Computed values

## cubic CrFe2Ge (F-43m)
DFT-r2SCAN results
net magnetic moment μ: 0.49 Bohr magnetons per atom

## 6H-perovskite Ir2YBa3O9
DFT-r2SCAN results
net magnetic moment μ: 0.06 Bohr magnetons per atom

## La2CrB10 (Pbam)
DFT-r2SCAN results
net magnetic moment μ: 0.00 Bohr magnetons per atom

## trigonal Cu2YbBaP2 (P-3m1)
DFT-r2SCAN results
net magnetic moment μ: 0.00 Bohr magnetons per atom

## tetragonal TaCs3Cl7 (P4/mbm)
r²SCAN+rVV10 results
net magnetic moment μ: 0.09 Bohr magnetons per atom

## tetragonal FeMnScB2 (I-4m2)
DFT-r2SCAN results
net magnetic moment μ: 0.00 Bohr magnetons per atom

## trigonal Mn2O2H2BrCl (P3m1)
r²SCAN+U+rVV10 results
net magnetic moment μ: 0.00 Bohr magnetons per atom

## trigonal NpHgAgCl6 (P312)
r²SCAN+rVV10 results
net magnetic moment μ: 0.44 Bohr magnetons per atom

## orthorhombic IrFe2O6 (Pnnm)
r²SCAN+U results
net magnetic moment μ: 0.00 Bohr magnetons per atom

## tetragonal AlGaCuO4 (P4122)
r²SCAN+U results
net magnetic moment μ: 0.00 Bohr magnetons per atom

## Ni2Ta11Se8 (Pnnm)
DFT-r2SCAN results
net magnetic moment μ: 0.05 Bohr magnetons per atom

## cubic Np3AcK4O12 (Im-3m)
DFT-r2SCAN results
net magnetic moment μ: 0.00 Bohr magnetons per atom